DFT results

* Ta2Ru3In (space group P4/mmm), neutral missing tantalum atom (VTa), 24 atoms per supercell: DFT (r2SCAN) electronic DOS in a window of about ±0.4 eV centered on the Fermi energy 0.213 states/eV per atom
* LaAlTa2O8 (space group P2): SCAN calculated Eg 4.16 eV
* NbOBrI2 (space group C2), neutral missing bromine atom (VBr), 30 atoms per supercell: PBE0 (remark: doubtful) calculated maximum gap around the Fermi energy 1.117 eV
* LaYCu2Hf4N8 (space group Amm2): PET-OMAD-S (machine-learned potential) atomic volume 12.1 Å3/atom
* α-Mg3N2, substitutional tungsten impurity at the magnesium site (WMg), 1 of 24 replaced: hybrid DFT (HSE06) a-axis lattice constant 9.966 Å, mean distance between the dopant and its 4 nearest neighbours 2.186 Å, volumetric strain based on volume per atom 1.367 %
* W2MoGe3Si3 (space group Fmm2), Al substituting for Si (next to 1 Ge, 4 Mo, 4 Si and 1 W), 1 in 12: hybrid DFT (HSE06) substitutional energy 0.11 eV
* TaNbNi(110) (space group Fmmm), 6.3 Å thick layer: PET-OMat-S (machine-learned potential) γ_surf 2.53 J m⁻²
* Mg2LaPrPt2In6 (space group Pmm2): MACE-MPA-0 (machine-learned potential) atomic volume 23.6 Å3/atom
* Ti3Rh2In3 (space group P-62m), neutral boron interstitial defect (B_i), 24 atoms per supercell: r2SCAN+SOC electronic DOS in a window of about ±0.4 eV centered on the Fermi energy 0.624 states/eV per atom
* Zr4TiN5 (space group I4/m), neutral N interstitial, 30-atom cell, from the pure elements: hybrid DFT (HSE06) (remark: doubtful: it includes the strain energy of another functional's geometry) defect formation energy 2.43 eV
* RhCu5(100) (space group Cmmm), 7.3 Å thick layer: r2SCAN+SOC vacuum work function 4.75 eV
* α-Na2UO4, substitutional nitrogen impurity at the oxygen site (NO) (5-fold site), 3.12% N substitution: hybrid DFT (HSE06) (remark: doubtful) calculated maximum gap around the Fermi energy 1.942 eV
* wurtz-stannite MgCu2SiSe4, substitutional beryllium impurity at the copper site (BeCu), 1 of 8 replaced: mBEEF (remark: doubtful: it includes the strain energy of another functional's geometry) substitutional energy 1.00 eV
* Zr4CoNi3Si4 (space group Pm): DFT (r2SCAN) average distance from Co to its 4 nearest neighbors 2.373 Å, average distance from Ni to its 4 nearest neighbors 2.398 Å
* BaIr2B2 (space group I4/mmm), O substituting for B, 1 in 10: DFT (r2SCAN) substitutional energy -3.30 eV
* Cs2CrF6, film, in (110) orientation,, roughly 13 Å in thickness, outermost F sites occupied by H: hybrid DFT (HSE06) magnetic moment 0.22 μB per atom
* LaAu2ZnGa (space group I-4m2): PET-OMat-S (machine-learned potential) (remark: doubtful: it relaxed to a cell whose proportions differ from the given one's by over 8%) bulk modulus B0 83 GPa
* BeHg4Te5 (space group Cm), (010) surface, 6.7 Å film: DFT (PBEsol) ionization potential (IP) 4.98 eV
* Au3Ag5(100) (space group I-4m2), 8.1 Å thick layer: DFT (r2SCAN) average nearest-neighbor distance 2.851 Å, slab thickness between the outermost nuclei 6.232 Å, minimum interatomic distance 2.837 Å
* Sc3Ir2In3(10-10) (space group P-62m), 6.4 Å thick layer: DFT (r2SCAN) γ_surf 1.62 J m⁻²
* Sc5In3N8 (space group P2/m), neutral missing nitrogen atom (VN) (site 2 of 4), 32 atoms per supercell: hybrid DFT (HSE06) calculated maximum gap around the Fermi energy 1.295 eV, calculated electronic gap between occupied and empty levels 0.000 eV
* Co2Pt, (001) film, about 11 Å thick, with Rh for the outermost Co: PBEsol+SOC (remark: doubtful) electronic DOS in a window of about ±0.2 eV centered on the Fermi energy 1.418 states/eV per atom
* BaZnO2(100) (space group Pna21), 15.8 Å thick layer: DFT (PBEsol) ionization potential (IP) 2.68 eV
* Zn2SiO4-V (space group Imma), substitutional selenium impurity at the oxygen site (SeO) (site 1 of 4), 1 of 16 replaced: hybrid DFT (HSE06) substitutional energy 5.69 eV